Relaxed structures from a DFT study of S substituting for Ti at the coincidence interface of C54 TiSi2(001) with N-terminated wurtzite AlN(000-1)

They can include metastable forms and reference structures, such as a clean host or a free molecule. Learned potentials proposed many of the starting structures, and made any amorphous part.

A slab (Al36N36SSi54Ti26, net moment 5 μB), relaxed in r2SCAN with the first 30 atoms held:
153
Lattice="9.5153 0 0 4.7153 8.2648 0 0 0 36.82" pbc="T T F"
N 11.582 5.033 13.535
N 3.676 2.253 13.556
N 5.257 5.02 13.551
N 8.428 5.037 13.63
N 9.986 7.765 13.648
N 6.824 7.767 13.685
N 6.841 2.275 13.767
N 10.032 2.282 13.76
N 13.161 7.754 13.779
Al 3.707 0.455 14.214
Al 2.186 3.245 14.186
Al 5.184 3.232 14.203
Al 3.673 5.826 14.19
Al 6.824 5.908 14.205
Al 10.04 5.924 14.163
Al 0.548 0.425 14.349
Al 6.831 0.414 14.312
Al 8.44 3.239 14.296
Si 3.765 4.089 16.39
Si 3.748 1.201 16.672
Si 6.241 5.48 16.676
Si 10.752 5.456 16.682
Si 6.358 0.007 16.789
Ti 6.246 2.646 16.754
Ti 10.914 2.659 16.809
Si 8.569 3.918 16.786
Ti 8.534 6.824 16.816
Ti 13.298 6.858 16.801
Si 6.066 8.249 16.817
Si 8.641 1.272 16.925
N 3.696 0.432 6.527
N 8.441 3.187 6.499
N 3.669 5.942 6.545
N 0.526 0.437 6.555
N 6.869 0.432 6.554
N 2.096 3.186 6.563
N 5.265 3.186 6.575
N 6.841 5.941 6.559
N 10.014 5.939 6.577
Al 3.641 2.225 6.864
Al 6.913 2.297 6.88
Al 10.009 2.322 6.858
Al 8.396 4.971 6.864
Al 11.655 5.004 6.868
Al 5.233 5.07 6.871
Al 13.173 7.72 6.882
Al 6.877 7.775 6.862
Al 9.947 7.81 6.881
N 6.842 2.248 8.828
N 10.021 2.239 8.833
N 3.698 2.28 8.841
N 5.268 4.997 8.841
N 8.435 5.028 8.835
N 11.573 5.025 8.845
N 6.791 7.782 8.83
N 10.029 7.77 8.829
N 13.168 7.815 8.828
Al 3.69 0.428 9.231
Al 3.665 5.951 9.218
Al 0.517 0.438 9.348
Al 6.874 0.435 9.345
Al 2.085 3.178 9.25
Al 5.275 3.176 9.316
Al 8.442 3.177 9.264
Al 6.841 5.947 9.273
Al 10.006 5.944 9.311
N 3.693 0.416 11.195
N 2.082 3.177 11.204
N 5.285 3.175 11.234
N 3.671 5.963 11.187
N 6.847 5.952 11.212
N 10.001 5.952 11.223
N 0.515 0.435 11.293
N 6.877 0.437 11.289
N 8.438 3.177 11.252
Al 11.6 5.026 11.628
Al 3.678 2.255 11.653
Al 5.258 5.029 11.651
Al 8.423 5.027 11.694
Al 6.833 7.773 11.734
Al 9.986 7.777 11.714
Al 6.856 2.273 11.765
Al 10.032 2.275 11.755
Al 13.173 7.762 11.775
Si 4.937 3.344 18.818
Ti 12.134 4.733 18.788
Ti 5.008 0.597 18.877
Si 2.699 1.999 18.882
Si 7.396 1.988 18.922
Si 9.737 3.34 18.931
Ti 7.372 4.739 18.885
Si 5.034 6.126 18.87
Si 9.793 6.129 18.895
Si 7.311 7.481 18.911
Si 12.082 7.473 18.92
Ti 9.779 0.6 19.024
Ti 2.631 0.61 21.046
Ti 7.4 0.593 21.048
Si 5.045 2.019 21.009
Si 7.349 3.342 21.033
Si 2.581 3.355 21.01
Ti 4.999 4.722 21.006
Si 7.405 6.127 21.033
Si 12.159 6.1 21.015
Si 9.702 7.479 21.044
Si 9.798 2.017 21.081
Ti 9.751 4.743 21.052
Si 4.951 7.431 21.064
Si 6.158 1.277 23.147
Si 6.217 4.065 23.145
Si 3.778 5.404 23.144
Si 1.412 1.273 23.185
Ti 3.812 2.666 23.167
Ti 8.569 2.674 23.175
Si 10.982 4.052 23.182
Si 8.526 5.414 23.172
Ti 6.184 6.797 23.163
Ti 10.933 6.794 23.177
Si 8.58 8.202 23.175
Si 13.341 8.19 23.157
Si 8.553 1.246 25.269
Ti 10.973 2.644 25.343
Ti 6.178 2.674 25.271
Si 3.786 4.077 25.301
Si 8.591 4.084 25.296
Si 6.163 5.388 25.283
Si 10.933 5.405 25.329
Ti 8.543 6.807 25.305
Ti 13.331 6.796 25.273
Si 6.213 8.183 25.291
Si 10.89 8.211 25.302
Si 3.828 1.285 25.355
Si 7.401 2.023 27.333
Si 9.71 3.313 27.398
Si 5.008 3.618 27.352
Si 9.698 6.039 27.416
Si 5.095 6.13 27.414
Si 12.157 7.599 27.353
Ti 9.76 0.551 27.473
Si 2.652 1.699 27.455
Ti 7.403 4.695 27.55
Si 7.295 7.446 27.504
Ti 5.075 0.595 27.577
Ti 12.128 4.809 27.57
Si 3.636 2.954 29.209
Si 13.253 6.641 29.349
Si 6.015 2.736 29.394
Si 10.773 6.932 29.377
Ti 7.699 0.79 29.474
Ti 9.876 4.441 29.524
Si 8.195 6.491 29.515
S 9.864 1.868 29.604
Si 7.446 4.399 30.279

A slab (Al36N36Si54Ti27, net moment 5.8 μB), relaxed in r2SCAN with the first 30 atoms held:
153
Lattice="9.5153 0 0 4.7153 8.2648 0 0 0 36.82" pbc="T T F"
N 11.582 5.033 13.535
N 3.676 2.253 13.556
N 5.257 5.02 13.551
N 8.428 5.037 13.63
N 9.986 7.765 13.648
N 6.824 7.767 13.685
N 6.841 2.275 13.767
N 10.032 2.282 13.76
N 13.161 7.754 13.779
Al 3.707 0.455 14.214
Al 2.186 3.245 14.186
Al 5.184 3.232 14.203
Al 3.673 5.826 14.19
Al 6.824 5.908 14.205
Al 10.04 5.924 14.163
Al 0.548 0.425 14.349
Al 6.831 0.414 14.312
Al 8.44 3.239 14.296
Si 3.765 4.089 16.39
Si 3.748 1.201 16.672
Si 6.241 5.48 16.676
Si 10.752 5.456 16.682
Si 6.358 0.007 16.789
Ti 6.246 2.646 16.754
Ti 10.914 2.659 16.809
Si 8.569 3.918 16.786
Ti 8.534 6.824 16.816
Ti 13.298 6.858 16.801
Si 6.066 8.249 16.817
Si 8.641 1.272 16.925
N 3.696 0.432 6.53
N 8.441 3.187 6.501
N 3.669 5.942 6.547
N 0.527 0.436 6.556
N 6.869 0.432 6.555
N 2.096 3.186 6.564
N 5.265 3.187 6.576
N 6.841 5.941 6.559
N 10.013 5.938 6.578
Al 3.643 2.224 6.866
Al 6.912 2.297 6.881
Al 10.007 2.321 6.86
Al 8.393 4.972 6.863
Al 11.655 5.006 6.87
Al 5.235 5.071 6.87
Al 13.173 7.72 6.882
Al 6.878 7.771 6.861
Al 9.947 7.809 6.882
N 6.842 2.248 8.829
N 10.021 2.239 8.833
N 3.697 2.281 8.841
N 5.266 4.997 8.842
N 8.437 5.027 8.835
N 11.573 5.024 8.845
N 6.79 7.784 8.831
N 10.029 7.77 8.83
N 13.169 7.815 8.829
Al 3.69 0.428 9.231
Al 3.666 5.95 9.218
Al 0.517 0.438 9.348
Al 6.874 0.435 9.345
Al 2.085 3.178 9.254
Al 5.274 3.177 9.317
Al 8.442 3.177 9.264
Al 6.841 5.947 9.268
Al 10.006 5.943 9.311
N 3.693 0.417 11.196
N 2.082 3.177 11.206
N 5.285 3.175 11.235
N 3.671 5.964 11.188
N 6.847 5.952 11.211
N 10.001 5.952 11.223
N 0.515 0.435 11.294
N 6.877 0.436 11.29
N 8.438 3.176 11.253
Al 5.259 5.029 11.65
Al 11.599 5.026 11.629
Al 3.679 2.254 11.653
Al 8.423 5.027 11.694
Al 6.833 7.773 11.733
Al 9.986 7.777 11.714
Al 6.856 2.273 11.764
Al 10.032 2.274 11.757
Al 13.173 7.762 11.775
Si 4.941 3.347 18.82
Ti 12.134 4.734 18.786
Ti 5.008 0.6 18.874
Si 2.697 1.998 18.877
Si 7.398 1.991 18.925
Si 9.738 3.337 18.928
Ti 7.375 4.738 18.89
Si 5.034 6.125 18.873
Si 9.795 6.132 18.889
Si 7.313 7.48 18.91
Si 12.084 7.475 18.921
Ti 9.78 0.598 19.026
Ti 2.631 0.613 21.038
Si 5.05 2.016 21.009
Si 7.348 3.344 21.046
Si 2.588 3.359 21.003
Ti 5.006 4.722 21.016
Ti 9.75 4.747 21.037
Si 7.407 6.127 21.042
Si 12.168 6.094 21.013
Si 9.698 7.483 21.035
Ti 7.404 0.595 21.052
Si 9.796 2.018 21.085
Si 4.952 7.439 21.075
Si 1.413 1.27 23.183
Si 6.161 1.281 23.163
Ti 3.817 2.671 23.153
Ti 8.569 2.677 23.192
Si 10.98 4.047 23.153
Si 6.218 4.062 23.177
Si 3.783 5.406 23.155
Si 8.535 5.399 23.17
Ti 6.183 6.798 23.175
Ti 10.934 6.799 23.154
Si 8.577 8.21 23.167
Si 13.342 8.198 23.173
Si 3.789 1.28 25.345
Si 8.547 1.281 25.302
Ti 6.183 2.673 25.313
Ti 10.974 2.668 25.317
Si 3.84 4.055 25.294
Si 8.594 4.053 25.347
Si 6.147 5.419 25.328
Si 10.933 5.414 25.258
Ti 8.541 6.795 25.281
Ti 13.341 6.803 25.297
Si 6.25 8.196 25.314
Si 10.93 8.2 25.276
Ti 9.724 0.547 27.398
Si 4.991 3.567 27.428
Ti 12.065 4.696 27.385
Si 9.727 6.008 27.38
Si 12.113 7.475 27.388
Ti 5.056 0.637 27.468
Si 7.409 2.027 27.465
Si 9.76 3.257 27.471
Ti 7.389 4.799 27.508
Si 5.011 6.116 27.55
Si 7.382 7.517 27.483
Si 2.524 1.818 27.638
Si 11.825 6.249 29.421
Si 9.262 7.179 29.39
Ti 6.945 0.625 29.524
Si 5.021 2.457 29.489
Si 2.628 3.19 29.62
Si 7.552 3.17 29.632
Ti 9.78 4.686 29.555
Si 4.35 7.532 29.551
Ti 9.855 1.833 29.68

A slab (Al36N36SSi54Ti26, net moment 5 μB), relaxed in r2SCAN with the first 30 atoms held:
153
Lattice="9.5153 0 0 4.7153 8.2648 0 0 0 36.82" pbc="T T F"
N 11.582 5.033 13.535
N 3.676 2.253 13.556
N 5.257 5.02 13.551
N 8.428 5.037 13.63
N 9.986 7.765 13.648
N 6.824 7.767 13.685
N 6.841 2.275 13.767
N 10.032 2.282 13.76
N 13.161 7.754 13.779
Al 3.707 0.455 14.214
Al 2.186 3.245 14.186
Al 5.184 3.232 14.203
Al 3.673 5.826 14.19
Al 6.824 5.908 14.205
Al 10.04 5.924 14.163
Al 0.548 0.425 14.349
Al 6.831 0.414 14.312
Al 8.44 3.239 14.296
Si 3.765 4.089 16.39
Si 3.748 1.201 16.672
Si 6.241 5.48 16.676
Si 10.752 5.456 16.682
Si 6.358 0.007 16.789
Ti 6.246 2.646 16.754
Ti 10.914 2.659 16.809
Si 8.569 3.918 16.786
Ti 8.534 6.824 16.816
Ti 13.298 6.858 16.801
Si 6.066 8.249 16.817
Si 8.641 1.272 16.925
N 3.696 0.432 6.529
N 8.441 3.187 6.5
N 3.669 5.942 6.546
N 0.526 0.437 6.555
N 6.869 0.432 6.554
N 2.096 3.186 6.563
N 5.265 3.186 6.575
N 6.841 5.941 6.559
N 10.014 5.939 6.577
Al 3.642 2.225 6.865
Al 6.913 2.297 6.88
Al 10.008 2.322 6.858
Al 8.396 4.971 6.864
Al 11.655 5.005 6.868
Al 5.233 5.07 6.87
Al 13.173 7.72 6.882
Al 6.878 7.774 6.862
Al 9.947 7.809 6.881
N 6.842 2.248 8.828
N 10.021 2.239 8.833
N 3.698 2.281 8.841
N 5.267 4.997 8.841
N 8.435 5.028 8.835
N 11.573 5.025 8.845
N 6.79 7.783 8.83
N 10.029 7.77 8.83
N 13.168 7.815 8.829
Al 3.69 0.428 9.23
Al 3.665 5.951 9.218
Al 0.517 0.438 9.348
Al 6.874 0.435 9.345
Al 2.085 3.178 9.251
Al 5.275 3.177 9.316
Al 8.442 3.177 9.264
Al 6.841 5.947 9.272
Al 10.006 5.944 9.311
N 3.693 0.416 11.195
N 2.082 3.177 11.205
N 5.286 3.175 11.234
N 3.671 5.964 11.188
N 6.847 5.952 11.212
N 10.001 5.952 11.223
N 0.515 0.435 11.294
N 6.877 0.437 11.289
N 8.438 3.177 11.252
Al 11.599 5.026 11.628
Al 3.678 2.254 11.652
Al 5.258 5.029 11.65
Al 8.423 5.027 11.694
Al 6.833 7.773 11.733
Al 9.986 7.777 11.714
Al 6.856 2.273 11.764
Al 10.032 2.275 11.756
Al 13.173 7.762 11.775
Si 4.941 3.343 18.822
Ti 12.134 4.734 18.786
Ti 5.008 0.598 18.875
Si 2.696 1.996 18.875
Si 7.399 1.989 18.926
Si 9.737 3.335 18.928
Ti 7.373 4.734 18.89
Si 5.033 6.123 18.872
Si 9.792 6.129 18.89
Si 7.312 7.477 18.908
Si 12.085 7.475 18.921
Ti 9.779 0.597 19.026
Ti 2.634 0.609 21.034
Si 5.056 2.011 21.008
Si 7.349 3.341 21.049
Si 2.587 3.355 20.995
Ti 5.003 4.719 21.013
Ti 9.748 4.745 21.04
Si 7.403 6.125 21.037
Si 12.164 6.096 21.014
Si 9.706 7.479 21.032
Ti 7.404 0.591 21.056
Si 9.79 2.017 21.083
Si 4.952 7.434 21.076
Ti 3.819 2.674 23.14
Si 10.979 4.048 23.146
Si 1.425 1.278 23.169
Si 6.164 1.269 23.167
Ti 8.57 2.666 23.197
Si 6.215 4.058 23.167
Si 3.785 5.407 23.159
Si 8.528 5.41 23.165
Ti 6.182 6.794 23.174
Ti 10.937 6.798 23.162
Si 8.575 8.194 23.154
Si 13.344 8.188 23.181
Si 3.805 1.26 25.282
Si 8.584 1.252 25.323
Ti 6.183 2.655 25.306
Ti 10.978 2.677 25.293
Si 3.859 4.067 25.289
Si 8.569 4.084 25.306
Si 6.166 5.391 25.314
Si 10.929 5.377 25.269
Ti 8.541 6.81 25.286
Ti 13.314 6.791 25.316
Si 6.171 8.23 25.286
Si 10.96 8.196 25.304
Ti 5.059 0.628 27.449
Si 9.678 3.326 27.432
Si 5.024 6.018 27.402
Si 9.836 6.104 27.385
Si 7.284 7.628 27.388
Si 2.727 1.926 27.45
Si 7.474 2.008 27.464
Si 4.956 3.385 27.479
Ti 12.075 4.675 27.466
Ti 7.426 4.77 27.497
Si 12.076 7.432 27.495
Ti 9.763 0.588 27.557
Si 8.527 6.917 29.244
Si 11.02 2.665 29.311
Si 6.428 2.97 29.398
Ti 7.486 0.565 29.542
Ti 9.702 4.733 29.547
Si 11.9 6.217 29.611
Si 4.823 6.397 29.706
S 0.291 0.333 30.084
Si 6.995 5.19 30.183

A slab (Al36N36Si54Ti27, net moment 5 μB), relaxed in r2SCAN with the first 30 atoms held:
153
Lattice="9.5153 0 0 4.7153 8.2648 0 0 0 36.82" pbc="T T F"
N 11.582 5.033 13.535
N 3.676 2.253 13.556
N 5.257 5.02 13.551
N 8.428 5.037 13.63
N 9.986 7.765 13.648
N 6.824 7.767 13.685
N 6.841 2.275 13.767
N 10.032 2.282 13.76
N 13.161 7.754 13.779
Al 3.707 0.455 14.214
Al 2.186 3.245 14.186
Al 5.184 3.232 14.203
Al 3.673 5.826 14.19
Al 6.824 5.908 14.205
Al 10.04 5.924 14.163
Al 0.548 0.425 14.349
Al 6.831 0.414 14.312
Al 8.44 3.239 14.296
Si 3.765 4.089 16.39
Si 3.748 1.201 16.672
Si 6.241 5.48 16.676
Si 10.752 5.456 16.682
Si 6.358 0.007 16.789
Ti 6.246 2.646 16.754
Ti 10.914 2.659 16.809
Si 8.569 3.918 16.786
Ti 8.534 6.824 16.816
Ti 13.298 6.858 16.801
Si 6.066 8.249 16.817
Si 8.641 1.272 16.925
N 3.696 0.432 6.529
N 8.441 3.187 6.5
N 3.669 5.942 6.546
N 0.526 0.437 6.556
N 6.869 0.432 6.555
N 2.096 3.186 6.564
N 5.265 3.187 6.576
N 6.841 5.941 6.559
N 10.013 5.939 6.577
Al 3.642 2.225 6.866
Al 6.912 2.297 6.88
Al 10.008 2.321 6.859
Al 8.395 4.972 6.864
Al 11.655 5.005 6.869
Al 5.234 5.071 6.87
Al 13.173 7.72 6.882
Al 6.878 7.773 6.862
Al 9.947 7.809 6.881
N 6.842 2.248 8.828
N 10.021 2.239 8.833
N 3.698 2.281 8.841
N 5.267 4.997 8.842
N 8.436 5.028 8.835
N 11.573 5.024 8.845
N 6.791 7.783 8.83
N 10.029 7.77 8.83
N 13.168 7.815 8.829
Al 3.69 0.428 9.231
Al 3.665 5.951 9.218
Al 0.517 0.438 9.348
Al 6.874 0.435 9.345
Al 2.085 3.178 9.252
Al 5.274 3.177 9.316
Al 8.442 3.177 9.264
Al 6.841 5.947 9.271
Al 10.006 5.944 9.311
N 3.693 0.416 11.196
N 2.082 3.177 11.205
N 5.285 3.175 11.234
N 3.671 5.964 11.188
N 6.847 5.952 11.211
N 10.001 5.952 11.223
N 0.515 0.435 11.294
N 6.877 0.437 11.289
N 8.438 3.177 11.253
Al 11.599 5.026 11.629
Al 3.679 2.254 11.653
Al 5.259 5.029 11.65
Al 8.423 5.027 11.694
Al 6.833 7.773 11.733
Al 9.986 7.777 11.714
Al 6.856 2.273 11.765
Al 10.032 2.275 11.756
Al 13.173 7.762 11.775
Si 4.941 3.345 18.82
Ti 12.134 4.735 18.788
Ti 5.009 0.602 18.875
Si 2.698 2 18.88
Si 7.399 1.992 18.925
Si 9.737 3.335 18.928
Ti 7.374 4.739 18.89
Si 5.033 6.127 18.872
Si 9.793 6.132 18.889
Si 7.313 7.484 18.91
Si 12.084 7.477 18.922
Ti 9.78 0.599 19.027
Ti 2.633 0.613 21.042
Si 5.052 2.017 21.012
Si 7.346 3.349 21.045
Si 2.585 3.358 21.007
Ti 5.004 4.724 21.01
Ti 9.752 4.747 21.039
Si 7.401 6.13 21.038
Si 12.165 6.099 21.012
Si 9.704 7.483 21.033
Ti 7.405 0.596 21.055
Si 9.798 2.016 21.084
Si 4.957 7.435 21.077
Si 1.423 1.277 23.188
Si 6.166 1.274 23.166
Ti 3.815 2.67 23.162
Ti 8.569 2.668 23.181
Si 6.207 4.073 23.171
Si 10.972 4.063 23.164
Si 3.782 5.409 23.153
Si 8.531 5.411 23.157
Ti 6.187 6.801 23.188
Ti 10.936 6.802 23.16
Si 8.587 8.204 23.158
Si 13.341 8.183 23.172
Si 8.593 1.245 25.29
Si 3.814 1.264 25.317
Ti 6.196 2.674 25.296
Ti 10.982 2.684 25.311
Si 3.849 4.093 25.29
Si 8.584 4.077 25.273
Si 6.134 5.4 25.332
Si 10.918 5.419 25.291
Ti 8.542 6.805 25.274
Ti 13.337 6.791 25.301
Si 6.194 8.203 25.325
Si 10.956 8.21 25.305
Si 7.525 1.984 27.414
Si 9.673 3.344 27.422
Ti 7.4 4.698 27.435
Si 9.75 6.176 27.407
Si 7.365 7.493 27.379
Si 12.149 7.479 27.395
Ti 9.805 0.644 27.499
Ti 5.072 0.697 27.502
Si 2.781 2.041 27.487
Si 4.941 3.44 27.496
Ti 12.043 4.683 27.462
Si 4.94 5.952 27.587
Si 6.401 2.833 29.296
Si 10.903 2.663 29.39
Si 7.195 6.207 29.417
Ti 2.582 0.467 29.525
Ti 7.412 0.54 29.504
Ti 9.624 4.83 29.482
Si 11.998 6.27 29.487
Si 4.893 7.359 29.534
Si 9.699 7.441 29.531

A slab (Al36N36SSi54Ti26, net moment 5 μB), relaxed in r2SCAN with the first 30 atoms held:
153
Lattice="9.5153 0 0 4.7153 8.2648 0 0 0 36.82" pbc="T T F"
N 11.582 5.033 13.535
N 3.676 2.253 13.556
N 5.257 5.02 13.551
N 8.428 5.037 13.63
N 9.986 7.765 13.648
N 6.824 7.767 13.685
N 6.841 2.275 13.767
N 10.032 2.282 13.76
N 13.161 7.754 13.779
Al 3.707 0.455 14.214
Al 2.186 3.245 14.186
Al 5.184 3.232 14.203
Al 3.673 5.826 14.19
Al 6.824 5.908 14.205
Al 10.04 5.924 14.163
Al 0.548 0.425 14.349
Al 6.831 0.414 14.312
Al 8.44 3.239 14.296
Si 3.765 4.089 16.39
Si 3.748 1.201 16.672
Si 6.241 5.48 16.676
Si 10.752 5.456 16.682
Si 6.358 0.007 16.789
Ti 6.246 2.646 16.754
Ti 10.914 2.659 16.809
Si 8.569 3.918 16.786
Ti 8.534 6.824 16.816
Ti 13.298 6.858 16.801
Si 6.066 8.249 16.817
Si 8.641 1.272 16.925
N 3.696 0.432 6.528
N 8.441 3.187 6.499
N 3.669 5.942 6.545
N 0.526 0.436 6.556
N 6.869 0.432 6.555
N 2.096 3.186 6.564
N 5.265 3.186 6.576
N 6.841 5.941 6.559
N 10.013 5.938 6.577
Al 3.642 2.225 6.865
Al 6.913 2.297 6.88
Al 10.008 2.322 6.859
Al 8.396 4.971 6.864
Al 11.655 5.005 6.868
Al 5.233 5.07 6.87
Al 13.173 7.719 6.882
Al 6.878 7.774 6.862
Al 9.947 7.809 6.881
N 6.842 2.248 8.828
N 10.021 2.239 8.833
N 3.698 2.281 8.841
N 5.267 4.997 8.841
N 8.436 5.028 8.835
N 11.573 5.024 8.845
N 6.791 7.783 8.83
N 10.029 7.77 8.83
N 13.169 7.815 8.829
Al 3.69 0.428 9.231
Al 3.665 5.951 9.218
Al 0.517 0.437 9.348
Al 6.874 0.435 9.345
Al 2.085 3.178 9.251
Al 5.275 3.177 9.316
Al 8.442 3.177 9.264
Al 6.841 5.947 9.272
Al 10.006 5.944 9.311
N 3.693 0.416 11.195
N 2.082 3.177 11.205
N 5.286 3.175 11.234
N 3.671 5.963 11.188
N 6.847 5.952 11.212
N 10.001 5.952 11.223
N 0.515 0.435 11.294
N 6.877 0.437 11.289
N 8.438 3.177 11.253
Al 11.599 5.026 11.628
Al 3.679 2.254 11.653
Al 5.259 5.029 11.65
Al 8.423 5.027 11.694
Al 6.833 7.773 11.733
Al 9.986 7.777 11.714
Al 6.856 2.273 11.765
Al 10.032 2.275 11.756
Al 13.173 7.762 11.775
Si 4.94 3.346 18.816
Ti 12.134 4.732 18.785
Ti 5.008 0.598 18.871
Si 2.696 1.994 18.878
Si 7.398 1.99 18.925
Si 9.736 3.334 18.932
Ti 7.374 4.738 18.892
Si 5.034 6.127 18.872
Si 9.793 6.128 18.889
Si 7.31 7.482 18.912
Si 12.085 7.476 18.919
Ti 9.779 0.6 19.029
Ti 2.628 0.612 21.048
Si 5.05 2.014 20.999
Si 7.351 3.342 21.044
Si 2.581 3.358 20.995
Ti 5.005 4.72 21.008
Ti 9.746 4.748 21.044
Si 7.402 6.125 21.045
Si 12.16 6.095 21
Si 9.7 7.484 21.028
Ti 7.404 0.592 21.053
Si 9.797 2.016 21.091
Si 4.953 7.434 21.077
Ti 3.809 2.665 23.13
Si 3.784 5.424 23.134
Ti 10.934 6.801 23.139
Si 1.409 1.255 23.209
Si 6.157 1.286 23.152
Ti 8.571 2.671 23.19
Si 6.213 4.057 23.162
Si 10.982 4.052 23.16
Si 8.526 5.416 23.18
Ti 6.185 6.801 23.184
Si 8.585 8.187 23.164
Si 13.343 8.187 23.175
Si 3.817 4.085 25.234
Si 3.778 1.253 25.267
Si 8.602 1.25 25.316
Ti 6.184 2.67 25.315
Ti 10.953 2.681 25.334
Si 8.586 4.062 25.318
Si 6.176 5.4 25.301
Si 10.882 5.41 25.26
Ti 8.554 6.797 25.341
Ti 13.316 6.789 25.306
Si 10.947 8.205 25.261
Si 6.217 8.18 25.379
Ti 5.049 0.706 27.415
Si 2.698 1.935 27.449
Si 7.492 1.945 27.433
Si 4.826 3.463 27.378
Ti 12.102 4.752 27.396
Si 12.027 7.451 27.372
Si 9.725 3.449 27.459
Ti 7.325 4.657 27.48
Si 5.062 6.048 27.45
Ti 9.758 0.581 27.553
Si 9.783 6.113 27.559
Si 7.468 7.517 27.592
Si 6.058 2.7 29.219
Si 1.402 2.333 29.345
Si 3.989 6.92 29.326
Ti 7.039 0.448 29.528
Si 9.421 7.595 29.537
Si 8.199 5.697 29.619
Ti 8.503 3.01 29.686
Si 9.535 0.671 30.26
S 8.643 4.602 31.378

A slab (Al36N36SSi54Ti26, net moment 5 μB), relaxed in r2SCAN with the first 30 atoms held:
153
Lattice="9.5153 0 0 4.7153 8.2648 0 0 0 36.82" pbc="T T F"
N 11.582 5.033 13.535
N 3.676 2.253 13.556
N 5.257 5.02 13.551
N 8.428 5.037 13.63
N 9.986 7.765 13.648
N 6.824 7.767 13.685
N 6.841 2.275 13.767
N 10.032 2.282 13.76
N 13.161 7.754 13.779
Al 3.707 0.455 14.214
Al 2.186 3.245 14.186
Al 5.184 3.232 14.203
Al 3.673 5.826 14.19
Al 6.824 5.908 14.205
Al 10.04 5.924 14.163
Al 0.548 0.425 14.349
Al 6.831 0.414 14.312
Al 8.44 3.239 14.296
Si 3.765 4.089 16.39
Si 3.748 1.201 16.672
Si 6.241 5.48 16.676
Si 10.752 5.456 16.682
Si 6.358 0.007 16.789
Ti 6.246 2.646 16.754
Ti 10.914 2.659 16.809
Si 8.569 3.918 16.786
Ti 8.534 6.824 16.816
Ti 13.298 6.858 16.801
Si 6.066 8.249 16.817
Si 8.641 1.272 16.925
N 3.696 0.432 6.529
N 8.441 3.187 6.5
N 3.669 5.942 6.546
N 0.526 0.437 6.556
N 6.869 0.432 6.555
N 2.096 3.186 6.564
N 5.265 3.187 6.576
N 6.841 5.941 6.559
N 10.013 5.938 6.577
Al 3.643 2.225 6.866
Al 6.912 2.297 6.88
Al 10.007 2.321 6.859
Al 8.395 4.972 6.863
Al 11.655 5.005 6.869
Al 5.234 5.071 6.87
Al 13.173 7.72 6.882
Al 6.878 7.773 6.861
Al 9.947 7.809 6.881
N 6.842 2.248 8.828
N 10.021 2.239 8.833
N 3.698 2.281 8.841
N 5.267 4.997 8.842
N 8.436 5.028 8.835
N 11.573 5.024 8.845
N 6.791 7.783 8.83
N 10.029 7.77 8.83
N 13.168 7.815 8.829
Al 3.69 0.428 9.231
Al 3.666 5.951 9.218
Al 0.517 0.438 9.348
Al 6.874 0.435 9.345
Al 2.085 3.178 9.253
Al 5.274 3.177 9.316
Al 8.442 3.177 9.264
Al 6.841 5.947 9.271
Al 10.006 5.944 9.311
N 3.693 0.416 11.196
N 2.082 3.177 11.206
N 5.285 3.175 11.234
N 3.671 5.964 11.188
N 6.847 5.952 11.211
N 10.001 5.952 11.223
N 0.515 0.435 11.294
N 6.877 0.436 11.289
N 8.438 3.177 11.253
Al 11.599 5.026 11.629
Al 3.679 2.254 11.653
Al 5.259 5.029 11.65
Al 8.423 5.027 11.694
Al 6.833 7.773 11.733
Al 9.986 7.777 11.714
Al 6.856 2.273 11.765
Al 10.032 2.274 11.756
Al 13.173 7.762 11.775
Si 4.937 3.344 18.82
Ti 12.133 4.734 18.788
Ti 5.007 0.599 18.876
Si 2.698 2.003 18.88
Si 7.396 1.987 18.922
Si 9.737 3.337 18.929
Ti 7.373 4.737 18.886
Si 5.032 6.122 18.871
Si 9.794 6.128 18.892
Si 7.313 7.483 18.905
Si 12.082 7.473 18.925
Ti 9.778 0.596 19.026
Ti 2.635 0.608 21.036
Si 5.052 2.014 21.014
Si 7.345 3.346 21.035
Si 2.578 3.355 21.007
Ti 4.995 4.723 21.013
Ti 9.75 4.745 21.045
Si 7.396 6.126 21.03
Si 12.163 6.098 21.021
Si 9.709 7.477 21.038
Ti 7.404 0.596 21.055
Si 9.799 2.014 21.075
Si 4.952 7.434 21.07
Si 1.424 1.268 23.17
Si 6.155 1.264 23.169
Ti 3.815 2.672 23.157
Ti 8.566 2.667 23.157
Si 6.208 4.061 23.154
Si 10.983 4.066 23.174
Si 3.766 5.401 23.17
Si 8.53 5.44 23.152
Ti 6.177 6.795 23.168
Ti 10.939 6.797 23.179
Si 8.588 8.193 23.167
Si 13.338 8.174 23.178
Si 8.565 4.093 25.223
Si 3.844 1.257 25.288
Si 8.559 1.259 25.271
Ti 10.975 2.643 25.296
Ti 6.205 2.676 25.306
Si 3.825 4.065 25.333
Si 6.112 5.394 25.276
Ti 8.534 6.809 25.331
Ti 13.308 6.807 25.334
Si 6.193 8.203 25.297
Si 10.926 5.42 25.362
Si 10.956 8.186 25.358
Si 9.653 3.345 27.275
Ti 9.778 0.628 27.446
Si 2.761 1.887 27.428
Ti 7.377 4.819 27.361
Si 7.495 2.016 27.457
Si 4.997 3.395 27.464
Si 5.027 6.047 27.497
Si 9.733 6.116 27.497
Si 12.123 7.505 27.507
Si 7.29 7.606 27.485
Ti 5.066 0.615 27.593
Ti 12.09 4.701 27.594
Si 1.514 2.655 29.256
Si 6.411 2.821 29.427
Ti 9.192 4.361 29.467
Si 3.811 6.202 29.55
Si 8.133 6.603 29.471
Ti 10.827 6.966 29.631
Si 6.206 5.157 29.757
S 5.322 0.928 30.095
Si 11.665 4.626 30.297
